{"formula": "triclinic BaGa2GeSe6", "sg": "P1", "xc": "r²SCAN+rVV10 and r²SCAN", "max. longitudinal piezo coefficient e [C/m²]": 0.76, "maximum longitudinal piezoelectric strain constant [pC/N]": 17.6, "highest shear-mode piezoelectric charge coefficient [pC/N]": 38.2, "hydrostatic d coefficient magnitude [pC/N]": 6.1, "effective g_33 along the optimum direction [mV m/N]": 139, "maximum k_t² [%]": 6.4}
{"formula": "orthorhombic SrCaGa4O8", "sg": "Imm2", "xc": "DFT-r2SCAN", "max. longitudinal piezo coefficient e [C/m²]": 1.35, "maximum longitudinal piezoelectric strain constant [pC/N]": 12.1, "highest shear-mode piezoelectric charge coefficient [pC/N]": 15.1, "hydrostatic d coefficient magnitude [pC/N]": 3.3, "effective g_33 along the optimum direction [mV m/N]": 111, "maximum k_t² [%]": 11.1}
{"formula": "trigonal MgZnSe2", "sg": "P3m1", "xc": "r²SCAN+rVV10 and r²SCAN", "max. longitudinal piezo coefficient e [C/m²]": 0.25, "maximum longitudinal piezoelectric strain constant [pC/N]": 5.9, "highest shear-mode piezoelectric charge coefficient [pC/N]": 10.8, "hydrostatic d coefficient magnitude [pC/N]": 0.4, "effective g_33 along the optimum direction [mV m/N]": 80.8, "maximum k_t² [%]": 1.0}
{"formula": "SrGeN2", "sg": "I-42d", "xc": "DFT-r2SCAN", "max. longitudinal piezo coefficient e [C/m²]": 1.14, "maximum longitudinal piezoelectric strain constant [pC/N]": 12.2, "highest shear-mode piezoelectric charge coefficient [pC/N]": 51.3, "hydrostatic d coefficient magnitude [pC/N]": 0.0, "effective g_33 along the optimum direction [mV m/N]": 78.4, "maximum k_t² [%]": 4.8}
{"formula": "rhombohedral NaSr3Be3(BO3)3F4", "sg": "R3m", "xc": "DFT-r2SCAN", "max. longitudinal piezo coefficient e [C/m²]": 0.77, "maximum longitudinal piezoelectric strain constant [pC/N]": 11.5, "highest shear-mode piezoelectric charge coefficient [pC/N]": 22.8, "hydrostatic d coefficient magnitude [pC/N]": 0.7, "effective g_33 along the optimum direction [mV m/N]": 119, "maximum k_t² [%]": 5.1}
{"formula": "Sn2SeS3", "sg": "Cm", "xc": "r²SCAN+rVV10 and r²SCAN", "max. longitudinal piezo coefficient e [C/m²]": 0.08, "maximum longitudinal piezoelectric strain constant [pC/N]": 2.2, "highest shear-mode piezoelectric charge coefficient [pC/N]": 4.2, "hydrostatic d coefficient magnitude [pC/N]": 1.4, "effective g_33 along the optimum direction [mV m/N]": 29.5, "maximum k_t² [%]": 0.1}
{"formula": "orthorhombic TmAgSe2", "sg": "P212121", "xc": "DFT-r2SCAN", "max. longitudinal piezo coefficient e [C/m²]": 0.08, "maximum longitudinal piezoelectric strain constant [pC/N]": 1.5, "highest shear-mode piezoelectric charge coefficient [pC/N]": 6.0, "hydrostatic d coefficient magnitude [pC/N]": 0.0, "effective g_33 along the optimum direction [mV m/N]": 10.7, "maximum k_t² [%]": 0.0}
{"formula": "rhombohedral CaNi3(CO3)4", "sg": "R32", "xc": "r²SCAN+U and HSE06", "max. longitudinal piezo coefficient e [C/m²]": 0.41, "maximum longitudinal piezoelectric strain constant [pC/N]": 5.2, "highest shear-mode piezoelectric charge coefficient [pC/N]": 12.6, "hydrostatic d coefficient magnitude [pC/N]": 0.0, "effective g_33 along the optimum direction [mV m/N]": 70.2, "maximum k_t² [%]": 1.0}
{"formula": "tetragonal CaGa2Te4", "sg": "I422", "xc": "r²SCAN+rVV10 and r²SCAN", "max. longitudinal piezo coefficient e [C/m²]": 0.00, "maximum longitudinal piezoelectric strain constant [pC/N]": 0.0, "highest shear-mode piezoelectric charge coefficient [pC/N]": 1.4, "hydrostatic d coefficient magnitude [pC/N]": 0.0, "effective g_33 along the optimum direction [mV m/N]": 0.0, "maximum k_t² [%]": 0.0}
{"formula": "BaZnOTe", "sg": "P63mc", "xc": "r²SCAN+rVV10 and r²SCAN", "max. longitudinal piezo coefficient e [C/m²]": 0.33, "maximum longitudinal piezoelectric strain constant [pC/N]": 8.0, "highest shear-mode piezoelectric charge coefficient [pC/N]": 9.8, "hydrostatic d coefficient magnitude [pC/N]": 1.8, "effective g_33 along the optimum direction [mV m/N]": 92.8, "maximum k_t² [%]": 2.0}
{"formula": "Li2ZnGeO4", "sg": "Pc", "xc": "DFT-r2SCAN", "max. longitudinal piezo coefficient e [C/m²]": 0.92, "maximum longitudinal piezoelectric strain constant [pC/N]": 8.6, "highest shear-mode piezoelectric charge coefficient [pC/N]": 11.9, "hydrostatic d coefficient magnitude [pC/N]": 0.5, "effective g_33 along the optimum direction [mV m/N]": 117, "maximum k_t² [%]": 7.9}
{"formula": "cubic Bi12TiO20", "sg": "I23", "xc": "DFT-r2SCAN", "max. longitudinal piezo coefficient e [C/m²]": 1.44, "maximum longitudinal piezoelectric strain constant [pC/N]": 30.4, "highest shear-mode piezoelectric charge coefficient [pC/N]": 52.7, "hydrostatic d coefficient magnitude [pC/N]": 0.0, "effective g_33 along the optimum direction [mV m/N]": 70.1, "maximum k_t² [%]": 5.7}
{"formula": "tetragonal MgMnTe2", "sg": "P-4m2", "xc": "r²SCAN+rVV10 and PBEsol+U", "max. longitudinal piezo coefficient e [C/m²]": 0.12, "maximum longitudinal piezoelectric strain constant [pC/N]": 3.4, "highest shear-mode piezoelectric charge coefficient [pC/N]": 6.5, "hydrostatic d coefficient magnitude [pC/N]": 0.0, "effective g_33 along the optimum direction [mV m/N]": 46.1, "maximum k_t² [%]": 0.3}
{"formula": "SrAg2SnSe2S2", "sg": "C2", "xc": "r²SCAN+rVV10 and r²SCAN", "max. longitudinal piezo coefficient e [C/m²]": 0.39, "maximum longitudinal piezoelectric strain constant [pC/N]": 13.6, "highest shear-mode piezoelectric charge coefficient [pC/N]": 39.5, "hydrostatic d coefficient magnitude [pC/N]": 4.7, "effective g_33 along the optimum direction [mV m/N]": 91.5, "maximum k_t² [%]": 1.4}
{"formula": "orthorhombic Sr2GeS4", "sg": "Ama2", "xc": "r²SCAN+rVV10 and r²SCAN", "max. longitudinal piezo coefficient e [C/m²]": 0.55, "maximum longitudinal piezoelectric strain constant [pC/N]": 14.8, "highest shear-mode piezoelectric charge coefficient [pC/N]": 30.6, "hydrostatic d coefficient magnitude [pC/N]": 1.1, "effective g_33 along the optimum direction [mV m/N]": 139, "maximum k_t² [%]": 4.7}
{"formula": "Ba4Sb2O", "sg": "I4mm", "xc": "r²SCAN+rVV10 and r²SCAN", "max. longitudinal piezo coefficient e [C/m²]": 0.74, "maximum longitudinal piezoelectric strain constant [pC/N]": 17.0, "highest shear-mode piezoelectric charge coefficient [pC/N]": 15.6, "hydrostatic d coefficient magnitude [pC/N]": 7.2, "effective g_33 along the optimum direction [mV m/N]": 97.1, "maximum k_t² [%]": 5.7}